We ran rSCAN on monoclinic V2Ta2SrO11 (Cm, monoclinic) and found that its computed VBM–CBM gap is 3.1 eV.